First-principles data

| Crystal | Symmetry | System | Functional | Remark | Result |
|---|---|---|---|---|---|
| palladium thallium fluoride (PdTl₂F₆) | No. 164 | - | HISS | - | computed minimum direct band gap 4.256 eV; mh* (harmonic average over directions) 1.989 m_0 |
| V-Pd compound VPd₃ | No. 221 | (111) facet, 6.6-Å-thick slab | DFT-r2SCAN | - | average nearest-neighbor distance 2.686 angstrom; z_max − z_min of the slab's atomic positions 4.459 angstrom; shortest interatomic distance 2.661 angstrom |
| indium gallium antimonide (InGa₂Sb₃) | No. 36 | (110) facet, 13.0-Å-thick slab | DFT-HSE06 | - | electron affinity 3.6 eV |
| Hf-Ta-Ni compound Hf₃TaNi₂ | No. 42 | (110) facet, 6.6-Å-thick slab | DFT-r2SCAN | - | D(E) averaged from about 0.2 eV below to about 0.2 eV above EF 1.008 states/eV per atom |
| BaSb3 | C2/m | Si substituting for Sb (3-fold site), 1 in 24 | MACE-MPA-0 (machine-learned potential) | - | substitution energy E_sub 0.8 eV |
| magnesium hafnium antimonide (MgHfSb) | No. 129 | - | DFT-PBEsol | - | lowest optical phonon frequency at Γ (imaginary shown as negative) 92.29 cm^-1 |
| YInSeS₂ | No. 8 | - | HSE06+D3 | - | energy of mixing ΔE_mix (reference states: YInSe₃ and YInS₃, both in space group P3m1) 31.59 meV atom⁻¹ |
| lead selenide (PbSe₂) | No. 58 | neutral antisite Se on the Pb sublattice, 24 atoms per supercell | DFT (LDA) | - | computed HOMO-LUMO energy gap ΔEHL 0.000 eV |
| Ru-Co-Ni compound RuCo₂Ni | No. 187 | In substituting for Ru, 1 out of 9 | PBEsol+DMFT | - | largest paramagnetic-state d-shell local moment at long times 0.854 μB; largest instantaneous d-electron local moment 1.648 μB |
| Ba-Mg-Cd compound Ba₂MgCd | No. 123 | - | PET-OMat-S (machine-learned potential) | - | speed of sound (shear waves, polycrystal) 1.637 km/s; Debye temperature derived from elastic moduli 157.2 K |
| ilmenite-type CuVO₃ | No. 148 | Ga substituting for Cu, 1 out of 8 | DFT-r2SCAN | - | a-axis lattice constant 4.959 angstrom; c-axis length 13.88 angstrom; mean dopant-site bond length (CN = 6) 2.013 angstrom; relative change in volume per atom -0.402 % |
| barium titanium oxide (BaTiO₃) | No. 15 | (001) facet, 5.9-Å-thick slab | HISS | doubtful: it includes the strain energy of another functional's geometry | surface energy per unit area 0.6 J/m^2 |
| magnesium lanthanum ruthenium germanide (MgLaRu₂Ge₂) | No. 99 | neutral antisite Ge on the Ru sublattice, 24 atoms per supercell | DFT-PBEsol | - | D(E) averaged from about 0.4 eV below to about 0.4 eV above EF 0.495 states/eV per atom |
| hafnium niobium aluminum carbide (Hf₃NbAl₂C₂) | No. 156 | neutral antisite C on the Al sublattice (next to 6 Al and 6 Hf), 32 atoms per supercell | DFT-r2SCAN | - | D(E) averaged from about 0.4 eV below to about 0.4 eV above EF 0.337 states/eV per atom |
| Sc5PSe4 | I4/m | (100) surface, 8.5 Å film | DFT-r2SCAN | - | computed VBM–CBM gap 0.0 eV |
| zirconium sulfide (ZrS₂) | No. 227 | (001) facet, 7.7-Å-thick slab | r2SCAN+SOC | doubtful: it includes the strain energy of another functional's geometry | surface energy per unit area 0.6 J/m^2 |
| Sc2Al3SiGe | Cm | - | DFT-HSE06 | - | computed VBM–CBM gap 0.0 eV |
| Ni-Au compound NiAu₃ | No. 123 | (110) facet, 10.2-Å-thick slab | DFT-HSE06 | doubtful: it includes the strain energy of another functional's geometry | surface energy per unit area 1.2 J/m^2 |
| strontium zinc fluoride (SrZnF₄) | No. 15 | Lu substituting for Sr, 1 out of 4 | DFT-PBEsol | - | substitution energy E_sub 1.0 eV |
| FeCo3Pd2 | P3m1 | (11-20) surface, 7.8 Å film | DFT-HSE06 | - | net spin moment 1.6 μ_B/atom |
| Sc₄InGeC₂ | No. 187 | neutral Ge self-interstitial, 32 atoms per supercell | DFT-r2SCAN | - | displacement d_max of the most displaced host atom 0.386 angstrom |
| Mn8GaGe3 | Amm2 | - | DFT-r2SCAN | doubtful: the average over energy may be far from the value at the Fermi level itself, and can even change the other way | D(E) averaged from about 0.4 eV below to about 0.4 eV above EF 0.669 states/eV per atom |
| AgSbSe₃ | No. 12 | - | PET-OMat-S (machine-learned potential) | - | volume per atom 28 Å3/atom |
| weissbergite (TlSbS₂) | No. 2 | As substituting for S (site 4 of 4), 1 out of 16 | DFT-r2SCAN | - | total spin magnetic moment of the cell 0.999 μB; largest single-site spin moment (m_max) 0.211 μB |